compound  space group  method  energy of mixing ΔE_mix (reference states: Ag2CdSnS2Se2 and Cu2CdSnS2Se2, both in space group C2) [meV/atom]
CuAgCdSnS2Se2  P1, #1  AM05  -1.757